DFT results

Crystal, Case, Method, Remark, ⁶⁷Zn C_Q [MHz], Quadrupolar asymmetry parameter ηQ
amorphous oxide with a metal composition of In:Ga:Zn = 2:3:1, "Zn atom (bonded to 4 O; to 5 O without the defect; 2.26 Å from the defect) at an O vacancy (charge +2; the missing O was bonded to 2 In and 2 Zn; nearest metals In at 1.8 Å, Zn at 2.0 Å, Zn at 2.3 Å, In at 3.0 Å and Ga at 3.3 Å)", r2SCAN, such values missed their lab check; a learned potential made the glass, 47.5, 0.33